First-principles data

Ag$_2$InGaTe$_4$ [I$\bar{4}$, no. 82] / LDA / elastic Debye temperature 180.5 K
W2NbC3 [Cm] / SevenNet-l3i5 (machine-learned potential) / elastic Debye temperature 545.6 K
MnRe$_3$Ni$_8$In$_4$ [Pm$\bar{3}$m, no. 221] / SevenNet-l3i5 (machine-learned potential) / elastic Debye temperature 235.8 K
InGaN$_2$ [P$\bar{4}$m2, no. 115] / PET-MAD-S 1.6 (machine-learned potential) / elastic Debye temperature 478.9 K
NaLiGeTeO$_6$ [R3, no. 146] / PBEsol / elastic Debye temperature 396.1 K
L10 PdAu [P4/mmm] / PET-MAD-S 1.6 (machine-learned potential) / elastic Debye temperature 207.4 K
Au$_9$Cd$_3$Sn$_2$Pb [R3, no. 146] / MACE-MPA-0 (machine-learned potential) / elastic Debye temperature 106.0 K
SiGe$_3$ [P$\bar{4}$m2, no. 115] / GFN1-xTB (tight binding) / elastic Debye temperature 335.0 K
Mn$_3$Pd$_3$Si$_2$Ge [P$\bar{6}$, no. 174] / MACE-MPA-0 (machine-learned potential) / elastic Debye temperature 359.7 K
RbK3Bi8 [P-4m2] / PET-MAD-S 1.6 (machine-learned potential) / elastic Debye temperature 121.4 K
Ta$_2$NbSi$_6$ [C222, no. 21] / PBE / elastic Debye temperature 569.7 K
Ga5Sb4As [I-4] / PET-OMat-S+D3(BJ) (machine-learned potential) / elastic Debye temperature 260.4 K
Ge2SiC3 [Cm] / MACE-MPA-0 (machine-learned potential) / elastic Debye temperature 535.2 K
Sc$_6$B$_2$TlSn [Fm$\bar{3}$m, no. 225] / LDA / elastic Debye temperature 443.5 K
SnGeSi$_2$O$_8$ [Pmmm, no. 47] / SevenNet-0 (machine-learned potential) / elastic Debye temperature 750.0 K
lanthanum carbide (LaC$_2$) [Fmmm, no. 69] / PBEsol / elastic Debye temperature 337.7 K
Si$_3$Ge$_5$ [P$\bar{4}$3m, no. 215] / PBE / elastic Debye temperature 415.8 K
Pb₆SeSTe₄ [Cmmm, orthorhombic] / GFN1-xTB (tight binding) / elastic Debye temperature 246.2 K
AlIn$_2$Ga$_3$Sb$_6$ [P31m, no. 157] / r2SCAN (remark: doubtful) / elastic Debye temperature 238.7 K
Al$_2$Cl$_5$F [I4/mmm, no. 139] / SevenNet-l3i5 (machine-learned potential) / elastic Debye temperature 445.1 K
CdHg$_3$Se$_4$ [P$\bar{4}$3m, no. 215] / Stillinger-Weber (force field) / elastic Debye temperature 184.6 K
TiSnO4 [I-4m2] / PBE / elastic Debye temperature 435.3 K
CsRbAgInCl$_6$ [F$\bar{4}$3m, no. 216] / PET-OMat-S (machine-learned potential) / elastic Debye temperature 168.4 K
B2AsN [P-4m2] / PBE / elastic Debye temperature 914.1 K
L12 Pd$_3$Au [Pm$\bar{3}$m, no. 221] / SevenNet-l3i5 (machine-learned potential) / elastic Debye temperature 246.6 K
KNaGa2Te4 [I422] / PBEsol / elastic Debye temperature 171.6 K
KNaZn$_2$F$_6$ [Fm$\bar{3}$m, no. 225] / vdW-DF-C09 / elastic Debye temperature 445.4 K
KCrSb$_2$S$_7$ [C2, no. 5] / MACE-MPA-0 (machine-learned potential) / elastic Debye temperature 150.3 K
Cd₃SSeTe [Cm, monoclinic] / PBE / elastic Debye temperature 181.3 K
LaY5Ta2O14 [C2/m] / MACE-MPA-0 (machine-learned potential) / elastic Debye temperature 409.2 K
BaCa2F6 [Immm] / PBE / elastic Debye temperature 350.2 K
Mg$_4$Al$_3$In [R$\bar{3}$m, no. 166] / PET-MAD-S 1.6 (machine-learned potential) / elastic Debye temperature 369.1 K